Calculated properties

formula & symmetry & system & theory & remark & result \\
\hline
single Cr atom on free-standing monolayer 1H-WS₂ with one S of the top layer substituted by O & - & - & RPBE on r2SCAN+rVV10 geometries & the same calculation in r2SCAN+rVV10 missed its lab check & binding energy at the most stable site, relative to the free atom (positive = bound) 0.52 eV; lowest-energy-site energy with respect to an adatom on the pristine monolayer 0.03 eV \\
Mo & Im-3m, cubic & substitutional-interstitial Al-N pair (Al on the Mo site), 108-atom host supercell & RPBE on rescaled r2SCAN geometries & not checked against measurements; the interaction reaches far, so further shells and periodic images may matter & E_bind for the most energetically favourable geometry found (positive if bound) 0.589 eV \\
single Na atom on freestanding 1T-TiS₂ monolayer with one S vacancy in the top S layer & - & - & rev-vdW-DF2 on r2SCAN+rVV10 geometries & the same calculation in r2SCAN+rVV10 missed its lab check & binding energy at the most stable site, relative to the free atom (positive = bound) 2.71 eV; transition-state energy relative to the isolated atom, for passage through the sheet 1.01 eV; lowest-energy-site energy with respect to an adatom on the pristine monolayer 0.11 eV; E_TS for penetration vs. adatom on the pristine sheet 3.83 eV \\
one Re atom on defect-free freestanding single-layer 1H-NbS₂ & - & - & rev-vdW-DF2 & the same calculation in r2SCAN+rVV10 missed its lab check; a second code binds it more weakly & binding energy at the most stable site, relative to the free atom (positive = bound) 6.71 eV; transition-state energy relative to the isolated atom, for passage through the sheet -4.11 eV \\
Cu & Fm-3m & Si-N pair (Si on Cu's site and interstitial N), 108-site supercell & RPBE on rescaled r2SCAN geometries & not checked against measurements & E_bind for the most energetically favourable geometry found (positive if bound) 0.508 eV \\
CuAl₂ & I4/mcm, tetragonal & interstitial-interstitial C–H complex, theta phase, 96-site supercell, separated by 3.86 Å with 1 neighboring host atom in common, C and H adjacent to 5 and 2 Al respectively & DFT-r2SCAN & not checked against measurements & E_bind (> 0 attractive, < 0 repulsive) 0.126 eV \\
one hafnium atom on an unsupported 1T-PtS₂ monolayer with two sulfur vacancies, one on each side, at the closest possible distance & - & - & r2SCAN+rVV10 & this method missed its lab check; the empty opening is metastable; a lower state that displaces an atom of the sheet isn't counted; a site away from the opening is lower & binding energy at the most stable site, relative to the free atom (positive = bound) 8.49 eV; ΔE at the most stable site vs. bulk Hf -1.80 eV; lowest-energy-site energy with respect to an adatom on the pristine monolayer -2.66 eV \\
one Y atom on free-standing graphene with a six-atom hole (one ring) & - & - & r2SCAN+rVV10 & this method missed its lab check & binding energy at the most stable site, relative to the free atom (positive = bound) 10.00 eV; ΔE at the most stable site vs. bulk Y -5.67 eV; lowest-energy-site energy with respect to an adatom on the pristine monolayer -8.26 eV \\